Compound & Case & Functional & Remark & Energy of the proposed path's top relative to the gas-phase reactant [eV] \\
\hline
reaction IrCp(CO)2* → Ir(CO)2* + (Cp)* on Ir(211) precovered with 7.7 O per nm² & slab cell with a surface area of 1.82 nm² & rev-vdW-DF2 & this method missed its lab check on clean surfaces' barriers; the barrier may be too high, as the path starts above the reactants' lowest state; no saddle was found on the path & -1.81 \\
reaction MoH2(EtCp)2* → MoH2(EtCp)* + (EtCp)* on Mo(110) precovered with 9.1 CO per nm² & slab cell with a surface area of 1.75 nm² & rev-vdW-DF2 & this method missed its lab check on clean surfaces' barriers; the barrier may be far too high, as the path may not begin at the reactant's lowest pose; the barrier may be far too high, as the top wasn't joined to the reactant; no saddle, as the path falls straight to the products & -2.20 \\
the reaction Al(CH3)2Cl* → Al(CH3)Cl* + CH3* on Al-terminated Al3Ta(110) precovered with 8.6 Cl per nm² & 1.4 nm² cell & optB88-vdW//rev-vdW-DF2 & the same calculation in rev-vdW-DF2 missed its lab check on clean surfaces' barriers; the layer has a lower arrangement that the search missed; the surface itself rearranges; may include a further rebuilding of the surface; no saddle, and the path may rise further & 0.76 \\
Si$_{2}$H$_{6}$* → SiH$_{3}$SiH$_{2}$* + H* over Si-terminated NbSi$_{2}$(10$\bar{1}$2) in the presence of 7.8 CH$_{3}$O per nm² & slab cell with a surface area of 1.53 nm² & rev-vdW-DF2 & this method missed its lab check on clean surfaces' barriers; the surface itself rearranges; the barrier may be far too high, as the top wasn't joined to the reactant; no saddle, as the path falls straight to the products & 0.85 \\
reaction NiCp(NO)* → Ni(Cp)* + NO* on Al-terminated NiAl(100) & - & rev-vdW-DF2 & this method missed its lab check; it probably has a faster way to split; no saddle, as the path falls straight to the products & -3.81 \\
reaction AlH3(N(CH3)3)* → AlH2(N(CH3)3)* + H* on Al-terminated RuAl(100) precovered with 13.0 F per nm² & slab cell with a surface area of 1.07 nm² & RPBE//rev-vdW-DF2 & the surface itself rearranges; the layer rearranges into a higher form than its reference, and a lower one may exist; no saddle, as the path falls straight to the products; the top lies below the separated reactants or products & -0.85 \\
the reaction Si2H6* → SiH3SiH2* + H* on Si-terminated PtSi(011) (axes b < a < c) precovered with 17.7 Pt per nm² & 1.58 nm² cell & rev-vdW-DF2 & this method missed its lab check on clean surfaces' barriers; no saddle, as the path falls straight to the products; a reactant or product has no intact minimum & -0.26 \\
the reaction RuCl2(CO)3* → RuCl(CO)3* + Cl* on Ru/Si-terminated CsCl-type RuSi(110) precovered with 16.5 Ru per nm² & 0.97 nm² cell & RPBE//rev-vdW-DF2 & the program warned about an electronic state; no saddle, as the path falls straight to the products; further bonds break past the saddle & -3.66 \\